DFT results

When trigonal TaNbC in P3m1 is calculated with PBE (remark: doubtful), the Drude plasma energy (mean over directions) is 3.079 eV, the Drude plasma energy (in the basal plane) is 2.951 eV, the Drude plasma energy (along c) is 3.319 eV, the resistivity times mean free path, ρλ (mean over directions) is 24.78 10⁻¹⁶ Ω m² and the resistivity times mean free path, ρλ (along c) is 21.49 10⁻¹⁶ Ω m².

When cubic Y3PbC in Pm-3m is calculated with PBE, the Drude plasma energy (mean over directions) is 3.143 eV, the resistivity times mean free path, ρλ (mean over directions) is 21.87 10⁻¹⁶ Ω m², the Poisson's ratio (Hill average) is 0.196, the longitudinal speed of sound in a polycrystal is 4.807 km/s, the transverse speed of sound in a polycrystal is 2.955 km/s and the elastic Debye temperature is 337.6 K.

When rhombohedral Ga2AsN in R3m is calculated with PBE (remark: doubtful), the Drude plasma energy (mean over directions) is 2.329 eV and the Drude plasma energy (in the basal plane) is 2.637 eV.

We ran PBEsol on cubic MnCo2Ge in Fm-3m (on the lattice of MnCo2Si) and found that its Drude plasma energy (mean over directions) is 4.797 eV and its resistivity times mean free path, ρλ (mean over directions) is 12.49 10⁻¹⁶ Ω m².

When tetragonal MoNb in P4/mmm is calculated with LDA, the Drude plasma energy (mean over directions) is 8.573 eV, the Drude plasma energy (in the basal plane) is 8.421 eV, the Drude plasma energy (along c) is 8.869 eV, the resistivity times mean free path, ρλ (mean over directions) is 5.841 10⁻¹⁶ Ω m², the resistivity times mean free path, ρλ (in the basal plane) is 6.026 10⁻¹⁶ Ω m² and the resistivity times mean free path, ρλ (along c) is 5.503 10⁻¹⁶ Ω m².

When hcp Zn is calculated with PBE, the Drude plasma energy (mean over directions) is 9.052 eV, the Drude plasma energy (in the basal plane) is 8.718 eV, the Drude plasma energy (along c) is 9.686 eV, the resistivity times mean free path, ρλ (mean over directions) is 9.299 10⁻¹⁶ Ω m², the resistivity times mean free path, ρλ (in the basal plane) is 9.613 10⁻¹⁶ Ω m² and the resistivity times mean free path, ρλ (along c) is 8.729 10⁻¹⁶ Ω m². When it is measured, the plasma energy is 10.01 eV and the plasma energy is 10 eV.

We ran PBEsol on cubic Ca in Im-3m (remark: doubtful) and found that its Drude plasma energy (mean over directions) is 3.174 eV.

When hexagonal Ta2VN3 in P-62m is calculated with PBE, the Drude plasma energy (mean over directions) is 2.848 eV, the Drude plasma energy (in the basal plane) is 2.816 eV, the Drude plasma energy (along c) is 2.910 eV, the resistivity times mean free path, ρλ (mean over directions) is 26.45 10⁻¹⁶ Ω m², the resistivity times mean free path, ρλ (in the basal plane) is 27.17 10⁻¹⁶ Ω m² and the resistivity times mean free path, ρλ (along c) is 25.12 10⁻¹⁶ Ω m².